Computed values

Within r2SCAN meta-GGA, an In atom (bonded to 5 O; 3.60 Å from the defect) at an O vacancy holding one H (charge +1; as H on metal; the missing O was bonded to 2 Ga and 1 Zn; nearest metals Zn at 2.0 Å, Ga at 2.5 Å, Ga at 3.3 Å, In at 3.6 Å and In at 3.7 Å) in low-density amorphous InGaZnO4 (4.75 g/cm³) (remark: not checked against measurements; a learned potential made the glass; includes a lasting rearrangement of the glass; without the cell's charged background, about 0.2 eV higher per unit of positive charge; with the core hole its sign may differ) is found to have a ΔE_B(In 1s, initial state) with respect to the pristine-film In average of 0.31 eV and an In 1s binding energy shift without final-state effects, relative to the same atom in the absence of the defect of -0.21 eV.